Computed values

- Pt-Pd-Al compound PtPdAl2 in #225: PET-OMAD-S (machine-learned potential) isotropic aggregate VP 4.701 km s⁻¹, transverse elastic wave velocity in the polycrystal 2.085 km s⁻¹, Debye temperature derived from elastic moduli 289.5 K
- Sr6GeO8 in Fm-3m: r2SCAN+rVV10 (remark: doubtful: it includes the strain energy of another functional's geometry) ΔEf -2.82 eV atom⁻¹
- Mn-Fe compound MnFe in #187: PET-OMAD-S (machine-learned potential) modulus of rigidity (Hill average) 136.4 GPa, VRH Young's modulus 351.8 GPa, C11 461.1 GPa, C12 219.5 GPa, C13 151.6 GPa, C33 541.6 GPa
- potassium rubidium platinum hydride KRb3Pt2H4 in #115, uniaxial strain ∥ [100]: -2.4%: r2SCAN+D3(BJ) mean high-frequency relative permittivity 3.232, isotropically averaged refractive index n(λ → ∞) 1.798